First-principles data

* Ti3Ta2C4(31-2) surface (space group C2/m, monoclinic): r2SCAN (remark: on (31−2), O next to Ta and Ti, H to C) r2SCAN final-state (FS) energy of H2O split into neighbouring adsorbates -1.51 eV
* CaHfIr(001) surface (space group P4/nmm, tetragonal): r2SCAN (remark: on (001), O next to Ca, H to Ir) r2SCAN final-state (FS) energy of H2O split into neighbouring adsorbates -2.35 eV
* V3PdCu(001) surface (space group I4mm, tetragonal): r2SCAN (remark: on the Cu side of (001), next to Cu and V) r2SCAN final-state (FS) energy of H2O split into neighbouring adsorbates -1.59 eV
* Zr4TaAl3(001) surface (space group I4/mcm, tetragonal): r2SCAN (remark: on (001), O next to Zr, H to Al, Ta and Zr) r2SCAN final-state (FS) energy of H2O split into neighbouring adsorbates -2.87 eV